Computed values

BaMgPt₂O₆ in Cmcm, no. 63, (001) face
functional: DFT-r2SCAN
remark: may be polar
E_surf: 1.55 J/m2

VO in Pmmn, no. 59, temperature: 300, mass of: O, mass: 32.0
functional: Boltzmann equation in r2SCAN+U, with O's mass set to 32
remark: without scattering by spins
κl,avg (300 K, BTE, r2SCAN+U, mass of one element modified): 67.36 W/mK
lattice thermal conductivity along the most conductive direction at 300 K from the Boltzmann transport equation (r2SCAN+U, atomic mass of one element changed): 81.90 W/mK
lattice thermal conductivity along the least conductive direction at 300 K (BTE, r2SCAN+U, atomic mass of one element modified): 57.31 W/mK
ratio of highest to lowest directional lattice thermal conductivity at 300 K from the Boltzmann transport equation with r2SCAN+U and a modified atomic mass for one element: 1.43
average κL without isotope scattering at 300 K (r2SCAN+U BTE, one element's mass changed): 67.56 W/mK
lattice thermal conductivity along the a axis at 300 K from the Boltzmann transport equation using r²SCAN+U, with the mass of one element altered: 81.90 W/mK

Fe₅O₄S in P6₃/mmc, no. 194
functional: DFT-r2SCAN
net spin moment: 0.00 μB/atom

Sc₄BeB₆ in Cmmm, no. 65
functional: DFT-r2SCAN
net spin moment: 0.00 μB/atom

Ca₂AgBiTe₄ in Cmmm, no. 65
functional: r2SCAN+rVV10
net spin moment: 0.00 μB/atom

Ir₃AlGe₃ in P4₁2₁2, no. 92, (213) face
functional: DFT-r2SCAN
remark: may be polar
E_surf: 1.72 J/m2

RbBePO₄ in Pna2₁, no. 33, (110) face
functional: DFT-r2SCAN
E_surf: 0.55 J/m2

BeCd₂ZnAs₈ in P1̄, no. 2
functional: r2SCAN+rVV10
net spin moment: 0.00 μB/atom

Na2As in P-62m
functional: DFT-r2SCAN
density: 3.01 g cm⁻³
formation energy with respect to competing phases: 86 meV/atom
cohesion energy: 2.14 eV per atom
Fermi-level density of states: 0.32 per eV per atom

CsUO₃ in Pm3̄m, no. 221
functional: DFT-r2SCAN
modulus of elasticity in shear: 77 GPa
Young's modulus of elasticity: 195 GPa

Ca₄Ta₃NbN₈ in R3̄m, no. 166
functional: DFT-r2SCAN
density: 7.83 g cm⁻³
formation energy with respect to competing phases: 26 meV/atom
cohesion energy: 6.23 eV per atom
Fermi-level density of states: 0.32 per eV per atom

HfZnAl₂ in P4/mmm, no. 123, spin-orbit: if heavy
functional: Ziman's formula (on r2SCAN's electron-phonon coupling, with PBEsol's spin-orbit correction)
(1/ρ)(dρ/dT) of the phonon-limited resistivity at 300 K in r2SCAN with any SOC correction: 0.383 % per K